DFT results

Within r2SCAN + SOC, holes in Li2TiSiO5 (P4/nmm) is found to have an absolute Seebeck coefficient S(T = 300 K) at doping level N = 1e+18 cm⁻³ of 560 μV K⁻¹, an absolute Seebeck coefficient S(T = 300 K) at doping level N = 1e+19 cm⁻³ of 363 μV K⁻¹, an absolute Seebeck coefficient S(T = 300 K) at doping level N = 1e+20 cm⁻³ of 176 μV K⁻¹ and an absolute Seebeck coefficient S(T = 300 K) at doping level N = 1e+21 cm⁻³ of 54 μV K⁻¹.

Electron carriers in cubic PdIn6Ga2O8 (Fm-3m, No. 225) was studied in HSE06 + SOC, where its absolute Seebeck coefficient S(T = 300 K) at doping level N = 1e+18 cm⁻³ equals -291 μV K⁻¹, its absolute Seebeck coefficient S(T = 300 K) at doping level N = 1e+19 cm⁻³ equals -119 μV K⁻¹ and its absolute Seebeck coefficient S(T = 300 K) at doping level N = 1e+20 cm⁻³ equals -32 μV K⁻¹.

Holes in the valence band of tetragonal AgZn2GaO4 (I-42m, No. 121) was studied in HSE06 + SOC, where its absolute Seebeck coefficient S(T = 300 K) at doping level N = 1e+18 cm⁻³ equals 734 μV K⁻¹, its absolute Seebeck coefficient S(T = 300 K) at doping level N = 1e+19 cm⁻³ equals 536 μV K⁻¹, its absolute Seebeck coefficient S(T = 300 K) at doping level N = 1e+20 cm⁻³ equals 341 μV K⁻¹ and its absolute Seebeck coefficient S(T = 300 K) at doping level N = 1e+21 cm⁻³ equals 166 μV K⁻¹.

Electrons in Sr2SnO4 (Cmce) was studied in HSE06 + SOC, where its absolute Seebeck coefficient S(T = 300 K) at doping level N = 1e+18 cm⁻³ equals -370 μV K⁻¹, its absolute Seebeck coefficient S(T = 300 K) at doping level N = 1e+19 cm⁻³ equals -183 μV K⁻¹ and its absolute Seebeck coefficient S(T = 300 K) at doping level N = 1e+20 cm⁻³ equals -54 μV K⁻¹.

Holes in BaBe2(BO3)2 (Fddd) was studied in r2SCAN + SOC, where its absolute Seebeck coefficient S(T = 300 K) at doping level N = 1e+18 cm⁻³ equals 660 μV K⁻¹, its absolute Seebeck coefficient S(T = 300 K) at doping level N = 1e+19 cm⁻³ equals 463 μV K⁻¹, its absolute Seebeck coefficient S(T = 300 K) at doping level N = 1e+20 cm⁻³ equals 271 μV K⁻¹ and its absolute Seebeck coefficient S(T = 300 K) at doping level N = 1e+21 cm⁻³ equals 118 μV K⁻¹.

Within HSE06 + SOC, holes in the valence band of rhombohedral PtSe2 (R-3m, No. 166) is found to have an absolute Seebeck coefficient S(T = 300 K) at doping level N = 1e+18 cm⁻³ of 552 μV K⁻¹, an absolute Seebeck coefficient S(T = 300 K) at doping level N = 1e+19 cm⁻³ of 354 μV K⁻¹, an absolute Seebeck coefficient S(T = 300 K) at doping level N = 1e+20 cm⁻³ of 161 μV K⁻¹ and an absolute Seebeck coefficient S(T = 300 K) at doping level N = 1e+21 cm⁻³ of 39 μV K⁻¹.

Electron carriers in trigonal SrAg2Se2 (P-3m1, No. 164) was studied in r2SCAN + SOC, where its absolute Seebeck coefficient S(T = 300 K) at doping level N = 1e+18 cm⁻³ equals -247 μV K⁻¹, its absolute Seebeck coefficient S(T = 300 K) at doping level N = 1e+19 cm⁻³ equals -91 μV K⁻¹ and its absolute Seebeck coefficient S(T = 300 K) at doping level N = 1e+20 cm⁻³ equals -26 μV K⁻¹.

Within HSE06 + SOC, electron carriers in cubic In2Sn2O7 (Fd-3m, No. 227) is found to have an absolute Seebeck coefficient S(T = 300 K) at doping level N = 1e+18 cm⁻³ of -291 μV K⁻¹, an absolute Seebeck coefficient S(T = 300 K) at doping level N = 1e+19 cm⁻³ of -119 μV K⁻¹ and an absolute Seebeck coefficient S(T = 300 K) at doping level N = 1e+20 cm⁻³ of -31 μV K⁻¹.

Within r2SCAN + SOC, holes in the valence band of hexagonal LaTiGe3 (P63/mmc, No. 194) (remark: The undoped crystal's own electrons and holes change the coefficient by 10 μV/K or more up to 10²¹ per cm³ at 300 K, up to 10²¹ at 600 K and up to 10²¹ at 900 K, and the second set's often at heavier doping and lower temperature too. Those values, of which some even have their sign reversed, hang on the overlap, and on giving electrons and holes the same relaxation time. HSE06 gives these bands no gap) is found to have an absolute Seebeck coefficient S(T = 300 K) at doping level N = 1e+18 cm⁻³ of -6 μV K⁻¹, an absolute Seebeck coefficient S(T = 300 K) at doping level N = 1e+19 cm⁻³ of -6 μV K⁻¹, an absolute Seebeck coefficient S(T = 300 K) at doping level N = 1e+20 cm⁻³ of -5 μV K⁻¹ and an absolute Seebeck coefficient S(T = 300 K) at doping level N = 1e+21 cm⁻³ of 0 μV K⁻¹.

Electron carriers in monoclinic Ba2Bi2O5 (P21/c, No. 14) was studied in HSE06 + SOC, where its absolute Seebeck coefficient S(T = 300 K) at doping level N = 1e+18 cm⁻³ equals -430 μV K⁻¹, its absolute Seebeck coefficient S(T = 300 K) at doping level N = 1e+19 cm⁻³ equals -237 μV K⁻¹, its absolute Seebeck coefficient S(T = 300 K) at doping level N = 1e+20 cm⁻³ equals -83 μV K⁻¹ and its absolute Seebeck coefficient S(T = 300 K) at doping level N = 1e+21 cm⁻³ equals -20 μV K⁻¹.

Electrons in HgC4N3H5Cl2 (P21/m) was studied in r2SCAN + SOC, where its absolute Seebeck coefficient S(T = 300 K) at doping level N = 1e+18 cm⁻³ equals -508 μV K⁻¹, its absolute Seebeck coefficient S(T = 300 K) at doping level N = 1e+19 cm⁻³ equals -313 μV K⁻¹, its absolute Seebeck coefficient S(T = 300 K) at doping level N = 1e+20 cm⁻³ equals -136 μV K⁻¹ and its absolute Seebeck coefficient S(T = 300 K) at doping level N = 1e+21 cm⁻³ equals -41 μV K⁻¹.

Within r2SCAN + SOC, electrons in CoSi3P3 (P21) is found to have an absolute Seebeck coefficient S(T = 300 K) at doping level N = 1e+18 cm⁻³ of -645 μV K⁻¹, an absolute Seebeck coefficient S(T = 300 K) at doping level N = 1e+19 cm⁻³ of -448 μV K⁻¹, an absolute Seebeck coefficient S(T = 300 K) at doping level N = 1e+20 cm⁻³ of -257 μV K⁻¹ and an absolute Seebeck coefficient S(T = 300 K) at doping level N = 1e+21 cm⁻³ of -90 μV K⁻¹.

Within r2SCAN + SOC, electron carriers in trigonal MoSeS (P-3m1, No. 164) (remark: The undoped crystal's own electrons and holes change the coefficient by 10 μV/K or more up to 10¹⁹ per cm³ at 900 K, and the second set's often at heavier doping and lower temperature too. Those values hang on the gap, and on giving electrons and holes the same relaxation time. r2SCAN usually makes a gap too narrow. HSE06 gives these bands a gap of 1.26 eV) is found to have an absolute Seebeck coefficient S(T = 300 K) at doping level N = 1e+18 cm⁻³ of -597 μV K⁻¹, an absolute Seebeck coefficient S(T = 300 K) at doping level N = 1e+19 cm⁻³ of -400 μV K⁻¹, an absolute Seebeck coefficient S(T = 300 K) at doping level N = 1e+20 cm⁻³ of -212 μV K⁻¹ and an absolute Seebeck coefficient S(T = 300 K) at doping level N = 1e+21 cm⁻³ of -85 μV K⁻¹.

Electron carriers in orthorhombic K2ZnTe2 (Ibam, No. 72) was studied in r2SCAN + SOC, where its absolute Seebeck coefficient S(T = 300 K) at doping level N = 1e+18 cm⁻³ equals -498 μV K⁻¹, its absolute Seebeck coefficient S(T = 300 K) at doping level N = 1e+19 cm⁻³ equals -301 μV K⁻¹, its absolute Seebeck coefficient S(T = 300 K) at doping level N = 1e+20 cm⁻³ equals -122 μV K⁻¹ and its absolute Seebeck coefficient S(T = 300 K) at doping level N = 1e+21 cm⁻³ equals -42 μV K⁻¹.

Electron carriers in monoclinic Li2Sn(OH)6 (P21/c, No. 14) was studied in HSE06 + SOC, where its absolute Seebeck coefficient S(T = 300 K) at doping level N = 1e+18 cm⁻³ equals -403 μV K⁻¹, its absolute Seebeck coefficient S(T = 300 K) at doping level N = 1e+19 cm⁻³ equals -212 μV K⁻¹ and its absolute Seebeck coefficient S(T = 300 K) at doping level N = 1e+20 cm⁻³ equals -66 μV K⁻¹.

Within r2SCAN + SOC, holes in GaSe2 (P1) (remark: The undoped crystal's own electrons and holes change the coefficient by 10 μV/K or more up to 10¹⁸ per cm³ at 900 K, and the second set's often at heavier doping and lower temperature too. Those values hang on the gap, and on giving electrons and holes the same relaxation time. r2SCAN usually makes a gap too narrow. HSE06 gives these bands a gap of 1.57 eV) is found to have an absolute Seebeck coefficient S(T = 300 K) at doping level N = 1e+18 cm⁻³ of 581 μV K⁻¹, an absolute Seebeck coefficient S(T = 300 K) at doping level N = 1e+19 cm⁻³ of 384 μV K⁻¹, an absolute Seebeck coefficient S(T = 300 K) at doping level N = 1e+20 cm⁻³ of 196 μV K⁻¹ and an absolute Seebeck coefficient S(T = 300 K) at doping level N = 1e+21 cm⁻³ of 62 μV K⁻¹.